Calculated properties

MnGa2O4 in Fd-3m, No. 227 by r²SCAN (remark: not the ground state) => largest atomic spin magnetic moment 4.471 Bohr magnetons; vs experiment: ordered moment 3.6 μB (cubic, for Mn, 4.2 K)
Sn2Si3C2Ge3 in I-4m2, (100) surface, 3.7 Å film by HSE (remark: doubtful: the cells may differ in a second way, such as a distortion that only some of them made, so their differences needn't come from the stated change) => work function 4.52 eV
RhPt2B in Pmmn, (100) surface, 6.9 Å film by r2SCAN+SOC (remark: doubtful: it includes the strain energy of another functional's geometry) => surface energy per unit area 2.21 J/m^2
CoGe2, (100) thin film, approximately 7 Å thick, with Pt on the outermost Co sites by HSE => computed bandgap 0.00 eV